Simulation summary

## defect complex V_O + 2 F near the heterointerface of an amorphous HfO2 film on amorphous InGaZnO4, 0.8 Å into the amorphous InGaZnO4 from interface 1
r²SCAN results
remark: one site in one model; includes a wider rearrangement of the stack; not checked against measurements
binding energy (positive if bound) relative to 2 free F atoms (charge 0 before and after): 10.52 eV

## Si(100)-(2×1):Cl with Cl–Si–Si–Cl dimers, C atom (in C3H6O2; bonded to 3 H and C) of reacted EtCOOH (inserted into a surface Si-Si bond), coverage 0.85 per nm²
HSE06 ΔSCF on r2SCAN+rVV10 geometries results
remark: not checked against measurements; other products may be lower
core-level C 1s binding-energy shift (relative to C bonded to 3 H and C in gaseous EtCOOH): -0.71 eV

## intermediate in the aqueous cleavage of the Hf-O bond of Hf(OH)3-OZr(OH)3 (a cluster model of doped or mixed HfO2) by HF, 3 further explicit waters, etchant at 1 mol/L, a path on which the metal first binds the new group; at this point: with the bond whole and a new group other than water on the metal
ωB97M-V/SMD//B3LYP-D4 results
Hf-O Wiberg bond order (bond to the leaving group): 0.45
intrinsic atomic orbital charge on the central Hf: 1.73 e
intrinsic atomic orbital charge on the leaving O: -0.83 e
Hf-F Wiberg bond order (new bond): 0.61

## gas-phase dissociation HfCl4(PMe3)⁺ → HfCl3(PMe3)⁺ + Cl
ωB97M-V//ωB97X-D3(BJ) results
remark: not checked against measurements
dissociation energy at 0 K: 2.15 eV

## H_i near the SiO2/Si0.75Ge0.25(001) interface, Si0.75Ge0.25 strained to Si, 1.9 Å into the amorphous SiO2 from interface 2, bonded to 1 O at charge +1, bonded to 1 Si at charge -1
r²SCAN results
remark: one site in one model; a lower state of another sort isn't counted; the H stays a proton, with its electrons on the stack's own atoms; its depth differs with its charge; the same calculation in HSE06 missed its lab check
effective correlation energy U (charge 0): -0.37 eV

## (2×2) phase of fcc-site O on Ir(111) at 1/4 ML coverage, surface Ir atom (bonded to 9 Ir, and to O of the adsorbate; 1.2 Å below the adsorbate-free surface's top heavy atom; one of 2 alike) beside intact adsorbed SO2, coverage 0.98 per nm²
r2SCAN+rVV10 results
remark: a bond of the surface opens
shortest bond length Ir-Ir: 2.67 Å
longest bond length Ir-Ir: 2.75 Å
bond length Ir-O (to the adsorbate): 2.06 Å

## H interstitial in amorphous In-Zn-O (In:Zn = 5:1), mean over samples
HISS + transition-state theory with r2SCAN prefactors results
remark: a learned potential made the glass; the activation energy is too high, to judge by measurements
log10 of the defect's diffusivity in cm²/s (at 100 °C, Fermi level at the conduction band minimum, with trapping at charge -1): -18.6
log10 of the defect's diffusivity in cm²/s (at 200 °C, Fermi level at the conduction band minimum, with trapping at charge -1): -14.9
log10 of the defect's diffusivity in cm²/s (at 300 °C, Fermi level at the conduction band minimum, with trapping at charge -1): -12.5
log10 of the defect's diffusivity in cm²/s (at 400 °C, Fermi level at the conduction band minimum, with trapping at charge -1): -10.8

## gaseous CrO3, name: chromium trioxide
B2GP-PLYP-D3(BJ)//ωB97X-D3(BJ) results
remark: this method's mean absolute error is over its lab check's limit; the double hybrid and the other functionals disagree; spin-contaminated; an electronic state is unsure
adiabatic ionization energy: 14.86 eV